Simulation summary

A substitutional Zn impurity at the Mg site (Zn_Mg) in Au2Mg [I4/mmm] (doped with 20% zinc) was studied in r2SCAN, where its cell parameter a equals 3.423 Å, its doped-site bond distance d_avg, averaged over the 10 nearest neighbours equals 2.819 Å and its per-atom volume change ΔV/V0 equals -1.194 %.
AgAu2 [Immm] was studied in PBEsol, where its cell parameter a equals 2.854 Å, its b-axis lattice constant equals 4.097 Å and its lattice parameter c equals 8.643 Å.
Within PBEsol, a substitutional Ni impurity at the Mn site (Ni_Mn) in FeMn [Pm-3m] (doped with 25% nickel) is found to have a cell parameter a of 2.781 Å, a doped-site bond distance d_avg, averaged over the 8 nearest neighbours of 2.408 Å and a per-atom volume change ΔV/V0 of 0.827 %.
In3Al2P2As3 [Cm] was studied in PBEsol, where its cell parameter a equals 7.137 Å, its b-axis lattice constant equals 4.136 Å, its lattice parameter c equals 17.02 Å, its calculated density equals 4.573 g/cc, its average nearest-neighbor distance ⟨dNN⟩ equals 2.482 Å and its average distance between In and its 4 nearest neighbours equals 2.575 Å.
Within PBE+D3(BJ), a substitutional P impurity at the S site (P_S) (next to 3 W) in NbWS4 [P-6m2] (1 out of 16) is found to have a cell parameter a of 3.236 Å, a lattice parameter c of 11.88 Å, a doped-site bond distance d_avg, averaged over the 3 nearest neighbours of 2.429 Å and a per-atom volume change ΔV/V0 of -0.438 %.
Within PBE+D3(BJ), a substitutional Sb impurity at the Te site (Sb_Te) (site 2 of 2) in Mo2SSeTe2 [P3m1] (doped with 12.5% antimony) is found to have a cell parameter a of 3.318 Å, a lattice parameter c of 13.16 Å, a doped-site bond distance d_avg, averaged over the 3 nearest neighbours of 2.775 Å and a per-atom volume change ΔV/V0 of -0.828 %.
α-cristobalite SiO2 [P41212] was studied in PBEsol, where its cell parameter a equals 5.014 Å and its lattice parameter c equals 6.976 Å. In the lab, it shows a = 4.971, c = 6.918 Å (tetragonal).
A substitutional Pb impurity at the Li site (Pb_Li) in double perovskite Na2LiAlH6 (1 out of 4) was studied in r2SCAN, where its cell parameter a equals 7.598 Å, its doped-site bond distance d_avg, averaged over the 6 nearest neighbours equals 2.136 Å and its per-atom volume change ΔV/V0 equals 14.42 %.
Within PBE, Hf2WTiC4 [C2/m] is found to have a cell parameter a of 10.55 Å, a b-axis lattice constant of 3.176 Å and a lattice parameter c of 5.499 Å.
Ga4TeSe2S [P3m1] was studied in PBE+D3(BJ), where its cell parameter a equals 3.816 Å and its lattice parameter c equals 15.99 Å.
A free-standing 2D crystal of VSe2 was studied in PBE, where its cell parameter a equals 3.346 Å and its out-of-plane distance between the outermost atoms equals 3.152 Å.
ZnSnSb2 [I-42d] was studied in PBEsol, where its cell parameter a equals 6.296 Å and its lattice parameter c equals 12.55 Å. As measured, it has a = 6.273, c = 12.546 Å (chalcopyrite, 298 K).
In4GaP3As2 [Cm] was studied in PBEsol, where its cell parameter a equals 7.168 Å, its b-axis lattice constant equals 4.178 Å, its lattice parameter c equals 17.18 Å, its calculated density equals 5.028 g/cc, its average nearest-neighbor distance ⟨dNN⟩ equals 2.527 Å and its average distance between In and its 4 nearest neighbours equals 2.569 Å.
Li2GaAlO4 [C2221] was studied in PBE, where its cell parameter a equals 7.459 Å, its b-axis lattice constant equals 7.530 Å, its lattice parameter c equals 6.361 Å, its calculated density equals 3.246 g/cc, its average nearest-neighbor distance ⟨dNN⟩ equals 1.835 Å and its average distance between Al and its 4 nearest neighbours equals 1.784 Å.
Within PBEsol, P substituting for S (site 2 of 3) in Mg2Zn4S3Te3 [P3m1] (1 in 9) is found to have a cell parameter a of 4.108 Å, a lattice parameter c of 20.33 Å, a doped-site bond distance d_avg, averaged over the 4 nearest neighbours of 2.395 Å and a per-atom volume change ΔV/V0 of 0.084 %.
A substitutional Cd impurity at the In site (Cd_In) in MgIn2TiN4 [P-6m2] (1 out of 8) was studied in PBEsol, where its cell parameter a equals 3.524 Å, its lattice parameter c equals 9.843 Å, its doped-site bond distance d_avg, averaged over the 4 nearest neighbours equals 2.217 Å and its per-atom volume change ΔV/V0 equals 0.390 %.